Computed values

gaseous La(ptac)3(bipy), from the crystal with space group P-1, Z = 2 per primitive cell, hypothetical packing taken from the Ce analogue by rev-vdW-DF2 → μ 13.93 D, La-O bond length (avg.) 2.461 Å, La-N bond length (avg.) 2.721 Å
gaseous AsH(NEt2)2, name: bis(diethylamino)arsine by ωB97M-V without VV10//ωB97X-D3(BJ) → dipole moment μ 1.19 D